Calculated properties

CoSi2(111) (bare, Si-Co-Si termination), surface Co atom (bonded to 7 Si, and to Se of the adsorbate; 0.4 Å below the adsorbate-free surface's top heavy atom) beside intact adsorbed H2Se, coverage 0.91 per nm² by r²SCAN+rVV10 (remark: at best metastable, as a reacted form is lower) → shortest bond length Co-Si 2.30 Å, longest bond length Co-Si 2.48 Å, bond length Co-Se (to the adsorbate) 2.38 Å